DFT results

We ran Hartree-Fock on SnBr2 (space group P42/mnm) (remark: doubtful: it includes the strain energy of another functional's geometry) and found that its energy difference ΔE with respect to the Pnma phase is 1.04 meV/atom.
When LuFeSi (space group Cmcm) is calculated with mBEEF (remark: doubtful: the cells may be in different spin or electronic states, so their differences needn't come from the stated change), the energy difference ΔE with respect to the Pnma phase is -47.27 meV/atom.
We ran r²SCAN+D4 on CO2 (space group P4_2/mnm) and found that its energy difference ΔE with respect to the Pnma phase is -3.45 meV/atom.
We ran PET-OMat-S (machine-learned potential) on CdI2-type HfSe2 (remark: doubtful: it includes the strain energy of another functional's geometry) and found that its energy difference ΔE with respect to the Pnma phase is -254.5 meV/atom.
We ran DFT (PBEsol) on HfSi (space group F-43m) and found that its energy difference ΔE with respect to the Pnma phase is 1492 meV/atom.
We ran LDA (VWN) on TaCoSi (space group Cmcm) (remark: doubtful: it includes the strain energy of another functional's geometry) and found that its energy difference ΔE with respect to the Pnma phase is 84.81 meV/atom.
We ran DFT (LDA) on CSe2 (space group Pa-3) and found that its energy difference ΔE with respect to the Pnma phase is 5.12 meV/atom.
We ran HSE06+D3(BJ) on zinc-blende HgO (remark: doubtful: it includes the strain energy of another functional's geometry) and found that its energy difference ΔE with respect to the Pnma phase is 153.7 meV/atom.
When HgCl2 (space group P-3m1) is calculated with r²SCAN+D3(BJ) (remark: doubtful: two programs disagree under rev-vdW-DF2), the energy difference ΔE with respect to the Pnma phase is 32.18 meV/atom.
We ran hybrid DFT (HSE06) on CaCd (space group Fd-3m) (remark: doubtful: it includes the strain energy of another functional's geometry) and found that its energy difference ΔE with respect to the Pnma phase is 84.65 meV/atom.